DFT-r2SCAN gives Hf₇ZrO₁₆ (space group I4̄m2, No. 119) a lattice mismatch strain on Ge(001) (best symmetry-preserving match) of 12.1 %, a smallest commensurate supercell area on Ge(001) with at most 2% strain of 177 Å², an in-plane strain for the best simple symmetry-conserving match to the germanium (001) substrate of 12.1 % and an in-plane strain for the best simple epitaxial match to the germanium (001) substrate of 12.1 %.